Relaxed structures from a DFT study of interstitial Mg at the 90° Shockley partial in Si (Fd-3m)

They can include metastable forms and reference structures, such as a clean host or a free molecule. Learned potentials proposed many of the starting structures, and made any amorphous part.

The defect in the dipole's cell (MgSi576, charge +2), relaxed in r2SCAN:
577
Lattice="18.8433 -18.9121 -0.0004 21.0148 18.9121 -0.0003 0 0 15.3992" pbc="T T T"
Si 23.088 -12.989 0.046
Si 18.691 -12.187 0.043
Si 25.261 -12.157 0.036
Si 11.93 -9.833 0.037
Si 18.644 -9.83 -0.001
Si 14.172 -9.042 0.003
Si 26.253 9.06 0.002
Si 28.492 9.861 0.037
Si 15.169 12.168 0.031
Si 21.756 12.211 0.041
Si 17.343 12.995 0.042
Si 21.018 -16.151 0.107
Si 16.671 -15.306 0.103
Si 16.471 -12.955 0.053
Si 7.476 -6.653 0.056
Si 9.706 -5.785 0.051
Si 9.697 -3.369 0.07
Si 31.776 -2.905 0.119
Si 5.071 -2.749 0.113
Si 35.478 2.839 0.112
Si 8.65 2.897 0.128
Si 30.717 3.382 0.073
Si 4.35 3.571 0.105
Si 30.723 5.807 0.051
Si 32.947 6.68 0.053
Si 23.971 12.998 0.051
Si 17.248 15.349 0.1
Si 23.876 15.357 0.096
Si 19.429 16.142 0.103
Si 38.012 -0.41 0.194
Si 2.49 0.404 0.199
Si 35.759 0.393 0.246
Si 4.746 -0.393 0.265
Mg 33.301 1.488 0.319
Si 31.296 -0.637 0.535
Si 9.092 0.619 0.535
Si 29.031 -0.621 1.431
Si 11.362 0.628 1.423
Si 15.743 -0.394 1.687
Si 22.409 -0.385 1.748
Si 18.005 0.397 1.748
Si 24.671 0.407 1.687
Si 26.368 -5.927 1.838
Si 26.424 -3.588 1.798
Si 13.149 -3.47 1.823
Si 19.897 -3.538 1.822
Si 28.642 -2.908 1.782
Si 15.449 -2.739 1.816
Si 22.133 -2.734 1.81
Si 18.284 2.746 1.81
Si 24.965 2.752 1.816
Si 11.777 2.91 1.782
Si 27.265 3.49 1.825
Si 13.992 3.596 1.798
Si 20.519 3.553 1.822
Si 14.054 5.934 1.838
Si 15.297 -9.826 1.933
Si 21.95 -9.84 1.917
Si 28.521 -9.799 1.861
Si 17.531 -9.048 1.92
Si 24.146 -9.036 1.905
Si 30.736 -6.789 1.855
Si 17.559 -6.686 1.875
Si 24.162 -6.692 1.862
Si 13.085 -5.85 1.881
Si 19.792 -5.897 1.864
Si 20.628 5.912 1.863
Si 27.332 5.869 1.881
Si 16.258 6.704 1.86
Si 22.86 6.703 1.874
Si 9.689 6.797 1.857
Si 16.281 9.048 1.902
Si 22.897 9.066 1.917
Si 11.905 9.806 1.86
Si 25.128 9.849 1.932
Si 18.477 9.853 1.914
Si 19.918 -15.34 2.029
Si 13.093 -12.976 1.985
Si 19.796 -12.986 1.977
Si 15.331 -12.196 1.979
Si 21.993 -12.193 1.965
Si 10.813 -9.019 1.964
Si 10.828 -6.614 1.964
Si 32.916 -5.988 1.962
Si 6.319 -5.885 1.986
Si 32.857 -3.654 2.035
Si 6.248 -3.514 2.025
Si 34.986 -2.763 2.028
Si 8.468 -2.648 2.032
Si 5.444 2.768 2.041
Si 7.572 3.661 2.041
Si 7.51 5.992 1.967
Si 29.589 6.632 1.964
Si 29.61 9.039 1.962
Si 18.443 12.208 1.962
Si 25.108 12.219 1.971
Si 20.641 12.999 1.972
Si 20.542 15.355 2.027
Si 22.738 16.15 2.03
Si 17.726 -16.141 2.055
Si 1.426 -0.403 2.119
Si 39.034 0.412 2.129
Si 31.912 2.72 2.128
Si 34.208 3.567 2.064
Si 34.625 -0.41 2.223
Si 5.81 0.422 2.215
Si 8.089 -0.311 2.395
Si 32.285 0.284 2.458
Si 12.374 -0.304 3.417
Si 28.031 0.316 3.426
Si 25.738 -0.398 3.589
Si 14.668 0.406 3.587
Si 29.64 -3.756 3.733
Si 16.55 -3.535 3.747
Si 23.196 -3.53 3.739
Si 18.812 -2.748 3.743
Si 25.418 -2.742 3.715
Si 12.025 -2.645 3.741
Si 19.079 -0.397 3.679
Si 21.334 0.412 3.679
Si 14.998 2.75 3.715
Si 28.368 2.656 3.749
Si 21.604 2.762 3.743
Si 17.219 3.541 3.739
Si 23.865 3.552 3.748
Si 10.775 3.757 3.733
Si 18.642 -9.835 3.85
Si 25.226 -9.825 3.834
Si 27.423 -9.053 3.788
Si 20.857 -9.045 3.837
Si 14.198 -6.661 3.81
Si 20.883 -6.687 3.794
Si 27.42 -6.733 3.767
Si 29.64 -6.061 3.769
Si 16.453 -5.898 3.795
Si 23.097 -5.886 3.782
Si 17.323 5.897 3.78
Si 23.966 5.914 3.794
Si 10.781 6.062 3.77
Si 12.999 6.738 3.768
Si 19.537 6.701 3.792
Si 26.22 6.681 3.811
Si 13.002 9.058 3.787
Si 19.571 9.06 3.834
Si 15.198 9.833 3.831
Si 21.785 9.852 3.847
Si 16.465 -12.977 3.909
Si 23.088 -12.99 3.897
Si 18.681 -12.194 3.895
Si 25.26 -12.158 3.886
Si 11.931 -9.836 3.888
Si 14.171 -9.041 3.855
Si 7.476 -6.653 3.905
Si 9.706 -5.785 3.901
Si 9.697 -3.369 3.92
Si 30.713 5.826 3.909
Si 32.95 6.677 3.916
Si 26.253 9.061 3.852
Si 28.492 9.86 3.887
Si 15.169 12.167 3.882
Si 21.756 12.211 3.892
Si 17.34 13.003 3.889
Si 23.971 12.998 3.901
Si 23.875 15.357 3.948
Si 21.02 -16.151 3.963
Si 16.571 -15.335 3.957
Si 31.771 -2.907 3.975
Si 5.07 -2.749 3.962
Si 37.95 -0.397 4.049
Si 35.378 2.764 3.988
Si 8.649 2.896 3.979
Si 30.677 3.415 4.003
Si 4.35 3.57 3.956
Si 17.244 15.359 3.951
Si 19.422 16.159 3.955
Si 4.745 -0.394 4.115
Si 2.488 0.404 4.052
Si 35.695 0.41 4.122
Si 31.299 -0.648 4.443
Si 9.092 0.618 4.385
Si 29.027 -0.626 5.286
Si 11.361 0.628 5.272
Si 15.743 -0.394 5.536
Si 24.668 0.408 5.539
Si 26.419 -3.592 5.649
Si 28.634 -2.912 5.633
Si 22.407 -0.385 5.598
Si 18.004 0.397 5.598
Si 11.777 2.909 5.631
Si 13.992 3.595 5.648
Si 28.52 -9.8 5.71
Si 30.736 -6.793 5.705
Si 17.559 -6.687 5.725
Si 24.159 -6.695 5.712
Si 13.085 -5.85 5.731
Si 19.792 -5.898 5.714
Si 26.366 -5.93 5.688
Si 13.149 -3.47 5.673
Si 19.897 -3.539 5.672
Si 15.449 -2.739 5.666
Si 22.132 -2.734 5.661
Si 18.284 2.746 5.66
Si 24.961 2.752 5.668
Si 27.259 3.491 5.685
Si 20.519 3.554 5.672
Si 14.054 5.933 5.688
Si 20.628 5.912 5.713
Si 27.332 5.871 5.733
Si 16.259 6.703 5.71
Si 22.86 6.704 5.724
Si 9.688 6.796 5.707
Si 11.903 9.804 5.71
Si 13.096 -13.005 5.843
Si 19.791 -12.99 5.826
Si 15.323 -12.2 5.826
Si 21.989 -12.196 5.814
Si 15.297 -9.83 5.784
Si 21.948 -9.842 5.767
Si 10.813 -9.019 5.815
Si 17.529 -9.049 5.769
Si 24.143 -9.038 5.754
Si 10.828 -6.615 5.814
Si 32.915 -5.99 5.812
Si 6.319 -5.886 5.836
Si 7.509 5.991 5.817
Si 29.587 6.642 5.824
Si 16.282 9.046 5.751
Si 29.608 9.045 5.815
Si 22.897 9.066 5.767
Si 25.128 9.85 5.782
Si 18.476 9.856 5.763
Si 18.442 12.211 5.809
Si 25.107 12.22 5.821
Si 20.64 13.003 5.821
Si 17.704 -16.14 5.887
Si 19.901 -15.344 5.875
Si 32.859 -3.658 5.887
Si 6.247 -3.514 5.875
Si 34.986 -2.761 5.885
Si 8.467 -2.649 5.882
Si 31.965 2.663 5.907
Si 5.443 2.768 5.891
Si 34.182 3.537 5.886
Si 7.571 3.66 5.891
Si 20.537 15.358 5.872
Si 22.734 16.151 5.879
Si 1.413 -0.401 5.967
Si 39.02 0.412 5.967
Si 34.62 -0.415 6.062
Si 5.808 0.421 6.065
Si 8.088 -0.312 6.245
Si 32.344 0.326 6.251
Si 12.375 -0.304 7.267
Si 28.028 0.318 7.276
Si 25.738 -0.398 7.439
Si 14.668 0.406 7.437
Si 19.078 -0.398 7.529
Si 21.332 0.412 7.528
Si 27.421 -9.053 7.637
Si 20.882 -6.688 7.643
Si 27.42 -6.734 7.617
Si 29.64 -6.06 7.617
Si 16.453 -5.899 7.644
Si 23.096 -5.887 7.632
Si 29.644 -3.756 7.58
Si 16.55 -3.536 7.597
Si 23.195 -3.531 7.589
Si 18.811 -2.749 7.593
Si 25.416 -2.741 7.565
Si 12.025 -2.645 7.59
Si 14.998 2.749 7.565
Si 28.389 2.657 7.595
Si 21.603 2.762 7.593
Si 17.219 3.541 7.589
Si 23.862 3.553 7.599
Si 10.775 3.756 7.582
Si 17.323 5.897 7.63
Si 23.966 5.915 7.645
Si 10.78 6.061 7.62
Si 12.999 6.737 7.617
Si 19.536 6.702 7.642
Si 13.002 9.056 7.636
Si 23.085 -12.991 7.745
Si 18.676 -12.197 7.743
Si 25.258 -12.159 7.735
Si 11.931 -9.841 7.738
Si 18.64 -9.838 7.699
Si 25.225 -9.826 7.684
Si 14.17 -9.043 7.703
Si 20.855 -9.046 7.686
Si 14.198 -6.662 7.66
Si 26.219 6.682 7.662
Si 19.57 9.061 7.683
Si 26.253 9.062 7.703
Si 15.198 9.829 7.681
Si 21.784 9.852 7.697
Si 28.491 9.862 7.739
Si 15.171 12.161 7.729
Si 21.755 12.212 7.74
Si 17.341 12.999 7.741
Si 21.012 -16.152 7.807
Si 16.561 -15.342 7.799
Si 16.461 -12.983 7.754
Si 7.476 -6.652 7.756
Si 9.706 -5.785 7.751
Si 9.697 -3.369 7.77
Si 31.769 -2.894 7.817
Si 5.069 -2.749 7.812
Si 35.366 2.76 7.817
Si 8.65 2.896 7.828
Si 30.715 3.39 7.779
Si 4.344 3.569 7.804
Si 30.717 5.805 7.754
Si 32.948 6.673 7.759
Si 23.97 12.998 7.751
Si 17.245 15.351 7.797
Si 23.873 15.358 7.796
Si 19.42 16.161 7.804
Si 37.948 -0.395 7.896
Si 2.482 0.403 7.899
Si 4.74 -0.394 7.965
Si 35.694 0.405 7.959
Si 31.321 -0.617 8.22
Si 9.092 0.618 8.234
Si 29.052 -0.624 9.12
Si 11.361 0.628 9.122
Si 15.743 -0.394 9.386
Si 22.404 -0.385 9.447
Si 18.004 0.397 9.448
Si 24.663 0.408 9.386
Si 26.366 -5.929 9.537
Si 26.422 -3.59 9.497
Si 13.149 -3.471 9.523
Si 19.896 -3.54 9.522
Si 28.638 -2.907 9.477
Si 15.448 -2.739 9.516
Si 22.131 -2.734 9.51
Si 18.284 2.746 9.51
Si 24.963 2.752 9.517
Si 11.777 2.909 9.481
Si 27.262 3.489 9.522
Si 13.991 3.595 9.498
Si 20.518 3.553 9.522
Si 14.053 5.933 9.538
Si 15.297 -9.832 9.632
Si 21.947 -9.843 9.616
Si 28.519 -9.802 9.56
Si 17.528 -9.05 9.618
Si 24.143 -9.038 9.604
Si 30.735 -6.795 9.552
Si 17.559 -6.688 9.574
Si 24.16 -6.695 9.561
Si 13.085 -5.851 9.58
Si 19.791 -5.898 9.564
Si 20.628 5.912 9.563
Si 27.333 5.868 9.582
Si 16.258 6.703 9.561
Si 22.86 6.704 9.575
Si 9.687 6.795 9.556
Si 16.281 9.046 9.602
Si 22.896 9.066 9.617
Si 11.903 9.802 9.559
Si 25.128 9.849 9.632
Si 18.476 9.854 9.614
Si 17.702 -16.141 9.728
Si 19.898 -15.346 9.723
Si 13.096 -13.008 9.686
Si 19.791 -12.991 9.673
Si 15.322 -12.202 9.671
Si 21.988 -12.196 9.664
Si 10.814 -9.021 9.663
Si 10.828 -6.616 9.664
Si 32.916 -5.996 9.657
Si 6.318 -5.886 9.686
Si 32.861 -3.666 9.719
Si 6.247 -3.514 9.724
Si 34.985 -2.766 9.73
Si 8.467 -2.649 9.731
Si 31.962 2.664 9.726
Si 5.443 2.767 9.738
Si 34.182 3.533 9.724
Si 7.571 3.66 9.74
Si 7.509 5.991 9.666
Si 29.589 6.635 9.662
Si 29.609 9.04 9.664
Si 18.442 12.208 9.659
Si 25.107 12.219 9.67
Si 20.64 13.002 9.671
Si 20.538 15.357 9.718
Si 22.734 16.151 9.728
Si 1.413 -0.402 9.817
Si 39.019 0.411 9.813
Si 34.622 -0.42 9.901
Si 5.808 0.421 9.912
Si 8.088 -0.312 10.094
Si 32.348 0.327 10.055
Si 12.375 -0.304 11.117
Si 28.025 0.316 11.106
Si 25.734 -0.398 11.284
Si 14.668 0.406 11.287
Si 29.634 -3.768 11.424
Si 16.55 -3.536 11.447
Si 23.195 -3.531 11.438
Si 18.811 -2.749 11.443
Si 25.417 -2.742 11.412
Si 12.025 -2.645 11.44
Si 19.078 -0.398 11.379
Si 21.333 0.412 11.379
Si 14.997 2.749 11.415
Si 28.379 2.653 11.44
Si 21.604 2.762 11.444
Si 17.219 3.54 11.439
Si 23.865 3.552 11.448
Si 10.775 3.756 11.432
Si 18.64 -9.837 11.547
Si 25.224 -9.827 11.533
Si 27.421 -9.056 11.487
Si 20.855 -9.046 11.536
Si 14.198 -6.662 11.51
Si 20.882 -6.688 11.493
Si 27.417 -6.737 11.466
Si 29.637 -6.07 11.465
Si 16.452 -5.899 11.494
Si 23.096 -5.887 11.481
Si 17.323 5.897 11.481
Si 23.967 5.914 11.495
Si 10.78 6.061 11.469
Si 12.999 6.737 11.467
Si 19.537 6.701 11.492
Si 26.22 6.68 11.51
Si 13.001 9.057 11.486
Si 19.57 9.059 11.534
Si 15.198 9.831 11.532
Si 21.785 9.851 11.547
Si 16.565 -15.339 11.643
Si 16.463 -12.981 11.599
Si 23.087 -12.991 11.594
Si 18.678 -12.196 11.592
Si 25.259 -12.159 11.585
Si 11.932 -9.841 11.588
Si 14.171 -9.043 11.552
Si 7.476 -6.653 11.606
Si 9.706 -5.785 11.6
Si 9.697 -3.369 11.62
Si 30.703 3.396 11.589
Si 30.717 5.812 11.601
Si 32.95 6.671 11.601
Si 26.253 9.06 11.553
Si 28.492 9.86 11.587
Si 15.169 12.165 11.58
Si 21.756 12.211 11.589
Si 17.341 12.997 11.591
Si 23.97 12.998 11.6
Si 17.247 15.351 11.642
Si 23.875 15.357 11.644
Si 21.018 -16.152 11.651
Si 31.769 -2.929 11.652
Si 5.07 -2.749 11.662
Si 37.95 -0.4 11.744
Si 2.489 0.403 11.744
Si 35.371 2.756 11.653
Si 8.649 2.896 11.678
Si 4.349 3.569 11.653
Si 19.423 16.157 11.652
Si 4.745 -0.394 11.814
Si 35.693 0.404 11.797
Si 31.254 -0.66 11.957
Si 9.092 0.618 12.084
Si 29.026 -0.629 12.96
Si 11.361 0.628 12.972
Si 15.743 -0.394 13.236
Si 24.669 0.408 13.236
Si 26.421 -3.591 13.345
Si 28.638 -2.913 13.324
Si 22.407 -0.385 13.298
Si 18.004 0.397 13.298
Si 11.777 2.909 13.331
Si 13.991 3.596 13.348
Si 28.52 -9.8 13.41
Si 30.735 -6.792 13.403
Si 17.558 -6.688 13.424
Si 24.16 -6.694 13.411
Si 13.085 -5.851 13.43
Si 19.791 -5.898 13.413
Si 26.366 -5.929 13.386
Si 13.149 -3.471 13.373
Si 19.896 -3.539 13.372
Si 15.449 -2.739 13.366
Si 22.132 -2.734 13.36
Si 18.284 2.746 13.36
Si 24.966 2.751 13.367
Si 27.267 3.488 13.374
Si 20.519 3.553 13.372
Si 14.053 5.934 13.388
Si 20.628 5.912 13.413
Si 27.333 5.867 13.432
Si 16.258 6.703 13.411
Si 22.86 6.703 13.424
Si 9.688 6.796 13.406
Si 11.904 9.804 13.41
Si 13.09 -13 13.539
Si 19.795 -12.987 13.521
Si 15.324 -12.204 13.517
Si 21.992 -12.194 13.513
Si 15.295 -9.832 13.481
Si 21.949 -9.841 13.466
Si 17.529 -9.051 13.467
Si 10.813 -9.019 13.511
Si 24.145 -9.037 13.454
Si 10.828 -6.615 13.513
Si 32.914 -5.988 13.51
Si 6.319 -5.886 13.535
Si 31.94 2.647 13.542
Si 7.51 5.992 13.516
Si 29.59 6.632 13.514
Si 16.281 9.047 13.452
Si 29.61 9.039 13.514
Si 22.897 9.066 13.467
Si 25.128 9.849 13.481
Si 18.477 9.853 13.464
Si 18.443 12.207 13.509
Si 25.108 12.219 13.52
Si 20.641 12.998 13.52
Si 17.723 -16.142 13.56
Si 19.916 -15.341 13.57
Si 32.856 -3.654 13.577
Si 6.248 -3.514 13.574
Si 34.991 -2.777 13.583
Si 8.468 -2.648 13.581
Si 39.036 0.412 13.65
Si 5.443 2.768 13.589
Si 34.193 3.534 13.561
Si 7.571 3.661 13.59
Si 20.542 15.353 13.565
Si 22.738 16.149 13.578
Si 1.427 -0.403 13.665
Si 34.625 -0.428 13.741
Si 32.255 0.216 13.813
Si 5.81 0.422 13.763
Si 8.089 -0.311 13.944
Si 12.374 -0.304 14.966
Si 28.034 0.312 14.965
Si 25.74 -0.4 15.135
Si 14.668 0.406 15.136
Si 19.079 -0.398 15.229
Si 21.334 0.411 15.229
Si 27.424 -9.051 15.337
Si 20.883 -6.686 15.343
Si 27.422 -6.73 15.316
Si 29.642 -6.057 15.317
Si 16.453 -5.898 15.344
Si 23.098 -5.886 15.331
Si 29.641 -3.75 15.278
Si 16.55 -3.536 15.297
Si 23.196 -3.53 15.288
Si 18.811 -2.748 15.293
Si 25.419 -2.743 15.263
Si 12.025 -2.645 15.29
Si 28.384 2.649 15.293
Si 14.997 2.75 15.264
Si 21.604 2.762 15.293
Si 17.219 3.541 15.288
Si 23.865 3.552 15.297
Si 10.776 3.757 15.282
Si 17.323 5.897 15.33
Si 23.966 5.914 15.344
Si 10.781 6.062 15.319
Si 13 6.738 15.317
Si 19.537 6.701 15.342
Si 13.002 9.058 15.337
Si 25.227 -9.824 15.383
Si 20.859 -9.043 15.386
Si 14.199 -6.661 15.359
Si 26.22 6.68 15.36
Si 19.57 9.059 15.384
Si 15.198 9.833 15.381
Si 21.785 9.851 15.397
